Computed values

formula & case & method & smallest O-Si spacing around the O solute [Å] & QTAIM charge of the O solute [e] & oxygen solute atomic volume from Voronoi analysis [Å^3] \\
\hline
interstitial O at the Σ3 (111)[1-10] symmetric tilt grain boundary in diamond-cubic Si & most stable site, charge 0, one solute atom per 1.16 nm² & DFT-r2SCAN & 1.61 & -1.73 & 19.3 \\